| Crystal | Case | Functional | Remark | Result |
|---|---|---|---|---|
| V_O + 2 F near the a-Al₂O₃/a-InGaZnO₄ interface | 1.6 Å from interface 2 on the amorphous InGaZnO₄ side | HISS | one site in one model; includes a wider rearrangement of the stack; a lower structure may be missing; not checked against measurements | E_bind(2 F) referenced to free atoms, positive for binding, at E_F = E_V of a-InGaZnO₄ 2.20 eV; total binding energy with respect to 2 isolated F atoms (positive = stable), Fermi level at the middle of the a-InGaZnO₄ band gap 5.75 eV |
| vacant O site with 2 additional F near the a-SiO₂/a-InGaZnO₄ interface (model #2) | 1.2 Å from interface 1 on the amorphous InGaZnO₄ side | r2SCAN meta-GGA | one site in one model; the defect moves or rebonds away from this site; a nearby site is lower; a lower structure may be missing; not checked against measurements | E_bind(2 F) referenced to free atoms, positive for binding, at E_F = E_V of a-InGaZnO₄ 6.73 eV; total binding energy with respect to 2 isolated F atoms (positive = stable), Fermi level at the middle of the a-InGaZnO₄ band gap 8.24 eV; E_bind(2 F) referenced to free atoms, positive for binding, at E_F = E_C of a-InGaZnO₄ 9.75 eV |